Calculated properties

SevenNet-l3i5 (machine-learned potential) predicts that Ge₂SSe in P4/mmm, no. 123 has an average volume per atom of 21.7 Å^3/atom.